Within PBEsol, orthorhombic Sc2Ru4BCSi2 (Amm2) (lattice parameters set to Sc2Co4BCSi2 values) is found to have a density of states N(E) averaged over approximately EF ± 0.2 eV of 0.532 states/eV per atom. CaRh2Zn2B (P4/mmm) was studied in HISS, where its density of states N(E) averaged over approximately EF ± 0.2 eV equals 0.254 states/eV per atom, its G_Hill equals 72.82 GPa, its Young's modulus E in the Hill approximation equals 182.3 GPa, its elastic constant C11 equals 309.9 GPa, its elastic constant C12 equals 72.49 GPa and its elastic constant C13 equals 47.86 GPa. Within r2SCAN+rVV10, Heusler FeCo2In is found to have a density of states N(E) averaged over approximately EF ± 0.2 eV of 0.652 states/eV per atom, an average vF of 3.691 10⁵ m/s, a spin polarisation near the Fermi level of -48.58 % and a maximum local spin moment of 3.057 Bohr magnetons. Within AM05, orthorhombic HfZr2MoN4 (Pmmm) is found to have a density of states N(E) averaged over approximately EF ± 0.2 eV of 0.379 states/eV per atom.